{"compound": "cubic TiMnRhSn", "space_group": "F-43m", "system": "neutral Rh_{Mn}, 32-atom supercell", "method": "HSE", "remark": "doubtful", "total magnetic moment per cell [μ_B]": 2, "highest spin magnetic moment among all atomic sites [μ_B]": 0.801}